Simulation summary

| formula | system | theory | remark | initial-state chemical shift of the O 1s binding energy from its mean in the defect-free film [eV] | defect-induced initial-state shift in the O 1s binding energy of the same atom [eV] |
|---|---|---|---|---|---|
| a-InGaZnO₄ (cooling rate 270 K/ps) | O atom (bonded to 3 In and 1 Ga; 2.82 Å from the defect) at an O vacancy (charge +2; the missing O was bonded to 1 In and 2 Zn; nearest metals Zn at 1.9 Å, Zn at 2.3 Å, In at 2.4 Å, Zn at 3.3 Å and In at 3.3 Å) | r²SCAN | not checked against measurements; a learned potential made the glass; without the cell's charged background, about 0.2 eV higher per unit of positive charge; with the core hole its sign may differ | 0.13 | 0.30 |